compound & space group & case & method & result \\
\hline
CSi & P6_3mc & 4H polytype, pure shear stress on the (10-10) plane in the [-12-10] direction & DFT (r2SCAN) & distance between the Si-C neighbours that the load stretches most (at 17.5% shear strain) 1.956 Å; distance between the Si-C neighbours that the load stretches most (at 21% shear strain) 1.971 Å; distance between the Si-C neighbours that the load stretches most (at 24.5% shear strain) 1.984 Å; distance between the Si-C neighbours that the load stretches most (at 28% shear strain) 1.994 Å; distance between the Si-C neighbours that the load stretches most (at 31.5% shear strain) 2.001 Å; distance between the Si-C neighbours that the load stretches most (at 35% shear strain) 2.003 Å \\
Si & Fd-3m & ordered C-for-Si substitution (1 per 32 Si sites), electrically neutral I-43m cell of Si31C, tensile test along [111], fully relaxed apart from the imposed strain & DFT (r2SCAN) & distance between the Si-C neighbours that the load stretches most (at 0% tensile strain) 1.996 Å; distance between the Si-C neighbours that the load stretches most (at 1% tensile strain) 2.012 Å; distance between the Si-C neighbours that the load stretches most (at 2.5% tensile strain) 2.034 Å; distance between the Si-C neighbours that the load stretches most (at 5% tensile strain) 2.074 Å; distance between the Si-C neighbours that the load stretches most (at 7.5% tensile strain) 2.132 Å; distance between the Si-C neighbours that the load stretches most (at 10% tensile strain) 2.201 Å \\